DFT results

Formula, Symmetry, Method, Shear modulus μ [GPa], E [GPa], lab value
Ta2O5, Cmmm, r²SCAN+rVV10, 51, 137, "Ta2O5 (phase not stated): shear modulus 58 GPa (effective C44 of textured sputtered film, surface acoustic waves), Young's modulus 116 GPa (film, ion-beam sputtered, 150 nm on fused silica, nanoindentation continuous stiffness)"